2H-copper scandium oxide
functional: PBEsol0
calculated VBM–CBM gap: 4.06 eV
experimental value: CuScO2 (phase not stated): band gap = 3.5 eV